At the DFT (r2SCAN) level, Fe13Ir3 in P4/mmm shows an average volume per atom of 12.5 A^3/atom.